With PBEsol, we obtain for B11 ZrAg (P4/nmm) a formation enthalpy of -0.2 eV/atom. Calculations on Sn<sub>2</sub>TiTaO<sub>6</sub> (Pmm2) with LDA yield a formation enthalpy of -2.6 eV/atom. Calculations on CoVS4 (Cmmm) with MACE-MPA-0 (machine-learned potential) yield a formation enthalpy of -0.4 eV/atom. Calculations on Sc3Al2B3N8 (Pmm2) with PET-MAD-S 1.6 (machine-learned potential) (remark: doubtful: it includes the strain energy of another functional's geometry) yield a formation enthalpy of -0.9 eV/atom. Calculations on Li<sub>2</sub>Cu<sub>2</sub>SeTe (P4mm) with r2SCAN yield a formation enthalpy of -0.7 eV/atom. Calculations on W<sub>6</sub>C<sub>5</sub> (C2/m) with RPBE (remark: doubtful: it includes the strain energy of another functional's geometry) yield a formation enthalpy of 0.1 eV/atom. With PBE+D4, we obtain for BaMgSe2 (R-3m) a formation enthalpy of -1.6 eV/atom. Calculations on TiHfCN (P4/mmm) with PET-MAD-S 1.6 (machine-learned potential) yield a formation enthalpy of -1.6 eV/atom. Calculations on MgAuF<sub>3</sub> (Pm-3m) with LDA (remark: doubtful: it includes the strain energy of another functional's geometry) yield a formation enthalpy of -2.2 eV/atom. With r²SCAN+rVV10, we obtain for α-anhydrous cadmium sulfate a formation enthalpy of -1.6 eV/atom. Experiment gives it a formation enthalpy of -926.17 kJ/mol (298 K). Calculations on InBN<sub>2</sub> (P3m1) with LDA yield a formation enthalpy of -0.1 eV/atom. Calculations on FeNiGe<sub>2</sub>O<sub>6</sub> (C2/c) with PBE+U yield a formation enthalpy of -1.9 eV/atom.